BiCdIO2 in I4mm by PBEsol => min. optical phonon freq. at Γ (imag. as negative) 19.31 1/cm
ordered Ba0.5Ca0.5WO4 in I-4m2 by r²SCAN+rVV10 => calculated E_g (direct) 4.975 eV